{"compound": "Ba3Rh6PtB2", "space_group": "R-3m", "method": "r2SCAN", "permittivity at 633 nm (ε1)": -1.6, "permittivity at 633 nm (ε2)": 14}
{"compound": "PdAgAuAl", "space_group": "P4mm", "method": "r2SCAN", "permittivity at 633 nm (ε1)": -15, "permittivity at 633 nm (ε2)": 7.6}
{"compound": "Ta4Ga2C", "space_group": "Pbam", "method": "r2SCAN", "permittivity at 633 nm (ε1)": 8.0, "permittivity at 633 nm (ε2)": 21}
{"compound": "CrFeCoSi", "space_group": "F-43m", "method": "r2SCAN", "permittivity at 633 nm (ε1)": 21, "permittivity at 633 nm (ε2)": 21}
{"compound": "CuAu4Sn", "space_group": "Pmmm", "method": "r2SCAN", "permittivity at 633 nm (ε1)": -17, "permittivity at 633 nm (ε2)": 16}
{"compound": "TiCu2P", "space_group": "I41/amd", "method": "r2SCAN", "permittivity at 633 nm (ε1)": 2.7, "permittivity at 633 nm (ε2)": 22}
{"compound": "HfNiC", "space_group": "P-62m", "method": "r2SCAN", "permittivity at 633 nm (ε1)": 8.2, "permittivity at 633 nm (ε2)": 14}
{"compound": "ScFeNiP2", "space_group": "I-4m2", "method": "r2SCAN", "permittivity at 633 nm (ε1)": 2.4, "permittivity at 633 nm (ε2)": 16}